Calculations on half-Heusler TaIrGe with DFT-r2SCAN yield a direction-averaged hole mass mh (harmonic mean) of 0.642 m_0. Calculations on a two-dimensional crystal of SnPtSe4 (C2/m, no. 12) (1 monolayer) with optB88-vdW yield a direction-averaged hole mass mh (harmonic mean) of 0.465 m_0. With HSE06+D3(BJ), we obtain for a sheet of InGaSe3 (C2/m) (2 layers) (remark: doubtful) a direction-averaged hole mass mh (harmonic mean) of 0.886 m_0. Calculations on a sheet of PbCdBr2I2 (C2/m) (1 layer) with rVV10 (remark: doubtful) yield a direction-averaged hole mass mh (harmonic mean) of 0.937 m_0. Calculations on CrGaSe3 (P21/m) with rVV10 yield a direction-averaged hole mass mh (harmonic mean) of 0.680 m_0, a G_Hill of 14.93 GPa, an isotropic Young's modulus in the Voigt–Reuss–Hill (VRH) scheme of 38.47 GPa, a maximum atom-resolved spin moment of 2.926 μ_B and a νH of 0.288. Calculations on Cd3HgS2SeTe (Amm2, no. 38) with DFT-r2SCAN (remark: doubtful: the gap is so narrow that the bands may be inverted) yield a direction-averaged hole mass mh (harmonic mean) of 0.165 m_0. With DFT-PBEsol, we obtain for LaAl3S6 (R3, no. 146) a direction-averaged hole mass mh (harmonic mean) of 0.560 m_0 and a Γ-point frequency of the computational cell's topmost phonon branch of 380.4 1/cm. Calculations on MgZn3Bi2Sb2N8 (P1, no. 1) with DFT-PBEsol (remark: doubtful) yield a direction-averaged hole mass mh (harmonic mean) of 0.969 m_0. Calculations on Rb2H2Te (C2/c, no. 15) with DFT (LDA) (remark: doubtful) yield a direction-averaged hole mass mh (harmonic mean) of 2.927 m_0. With DFT-r2SCAN, we obtain for Sr2Ca2SO3 (Imm2, no. 44) a direction-averaged hole mass mh (harmonic mean) of 1.374 m_0. Calculations on Mg5STe4 (I-4m2) with DFT-PBEsol yield a direction-averaged hole mass mh (harmonic mean) of 0.456 m_0. Calculations on SbTeBr (P3m1, no. 156) with LAK yield a direction-averaged hole mass mh (harmonic mean) of 0.711 m_0.